Calculated properties

compound	symmetry	functional	result
BaSeO3	P21/m	DFT (r2SCAN)	energy of the next band above the CBM at the same k-point, relative to the CBM 0.59 eV; minimum energy spacing between the highest and second-highest valence bands near the band edge 0.00 eV; effective hole mass m$_{h}$* along the direction of smallest mass 1.60 m_0; hole effective mass in the heaviest direction 5.37 m_0; energy separation between the VBM and the opposite-spin valence band edge 0.00 eV; VB1–VB2 splitting at the VBM 0.36 eV
Cd$_{2}$SiS$_{4}$	No. 82	DFT (r2SCAN)	theoretical E$_{gap}$ 2.49 eV